- cubic RhTiLiGe in F-43m, No. 216: PET-OMAD-S (machine-learned potential) lowest optical phonon at the zone centre (negative if imaginary) 193.2 cm⁻¹
- rhombohedral Sn3Pd4Hf in R-3m, No. 166: PBEsol lowest optical phonon at the zone centre (negative if imaginary) 36.58 cm⁻¹, reflectance at 589 nm 55.48 %, refractive index at 589 nm 3.588, extinction coefficient at 589 nm 3.345, extinction coefficient at 193 nm 2.331
- triclinic C6H16Cu2N2O12 in P-1, No. 2, under 1.5 GPa: rVV10 lowest optical phonon at the zone centre (negative if imaginary) 68.55 cm⁻¹
- hexagonal Al6MnGe2 in P-62m, No. 189: MACE-MPA-0 (machine-learned potential) lowest optical phonon at the zone centre (negative if imaginary) 97.00 cm⁻¹
- trigonal Cd2BeMgTe4 in P3m1, No. 156: PET-MAD-S 1.6 (machine-learned potential) lowest optical phonon at the zone centre (negative if imaginary) 24.60 cm⁻¹
- Y2GaAl4Si in Amm2: SevenNet-l3i5 (machine-learned potential) (remark: doubtful: it relaxed to a cell whose proportions differ from the given one's by over 8%) lowest optical phonon at the zone centre (negative if imaginary) 102.5 cm⁻¹
- hcp Cd in P63/mmc, at 1.5 GPa: PBEsol lowest optical phonon at the zone centre (negative if imaginary) 44.25 cm⁻¹
- tetragonal BaK2SiSe4 in I-42m, No. 121: PBEsol+D3 lowest optical phonon at the zone centre (negative if imaginary) -45.61 cm⁻¹